formula, space group, case, measured, method, calculated band gap [eV]
CsRb2KS2, "P-4m2, tetragonal", +2.4% axial strain in the [100] direction, -, mTASK, 5.77
Sc3AuZn3Si2, "P-62m, hexagonal", -, -, HSE06 hybrid DFT, 0.00
rock salt zinc telluride, -, -, ZnTe (F-43m): band gap 2.26 eV (bulk), r2SCAN meta-GGA, 0.00
Ir2ZnAl, "I4/mmm, tetragonal", -, -, r2SCAN meta-GGA, 0.00